r²SCAN predicts that breithauptite (NiSb) has a calculated energy gap of 0.0 eV.

r²SCAN predicts that monoclinic Y4RuAl (C2/c) has a plasma frequency ω_p of 2.18 eV, a r.m.s. Fermi speed of 2.38 ×10⁵ m/s, a product of resistivity and mean free path of 26.1 ×10⁻¹⁶ Ω m², a lowest plasma frequency ω_p of 1.82 eV, a largest principal plasma frequency of 2.57 eV and an electrical resistivity times electron mean free path (ρ·λ) for transport along the best axis of 19.4 ×10⁻¹⁶ Ω m².

r²SCAN shifted to the HSE06 gap predicts that BiRhF6 (R-3) has a refractive index perpendicular to the c axis at 589 nm of 1.77 and a refractive index along the c axis at 589 nm of 1.81.

r²SCAN predicts that tetragonal Pr2Fe2O3Se2 (I4/mmm) has a formation energy of -2.2 eV atom⁻¹.

HSE06 predicts that orthorhombic CeCmPo6 (Amm2) has a calculated energy gap of 0.0 eV.

r²SCAN gives Ti6TaMo2 (C2/m) a product of resistivity and electron mean free path along the least favourable axis of 19.9 ×10⁻¹⁶ Ω m².

r²SCAN predicts that orthorhombic BaH2TeO2F4 (Pmn2_1) has a m_e* of 2.90 m_0.

r²SCAN predicts that monoclinic Sr2GaGe3 (Cm) has a formation energy of -0.6 eV atom⁻¹.

r²SCAN predicts that monoclinic Na3Np2TaN6 (C2/m) has a saturation magnetization of 0.28 T.

r²SCAN predicts that cubic PtAgZn2 (Fm-3m) has an intensity reflection coefficient at 450 nm of 47 %, an intensity reflection coefficient at 550 nm of 83 %, an intensity reflection coefficient at 633 nm of 91 % and an intensity reflection coefficient at 650 nm of 92 %.

r²SCAN gives rhombohedral Sc2FeAl3 (R-3m) an interband imaginary permittivity ε″ at 0.5 eV of 46, an interband imaginary permittivity ε″ at 0.75 eV of 31, an interband imaginary permittivity ε″ at 1 eV of 21, an interband imaginary permittivity ε″ at 1.25 eV of 20, an interband imaginary permittivity ε″ at 1.5 eV of 22 and an interband imaginary permittivity ε″ at 2 eV of 16.

r²SCAN+rVV10 gives rhombohedral Cs3Rb2AuBi2 (R-3m) a m_e* of 0.19 m_0.